Computed values

compound  symmetry  theory  B0 [GPa]
Fe2Co5Pt  R3m  EAM (force field)  164
CaCuAs  I4₁md, #109  GGA-PBEsol  73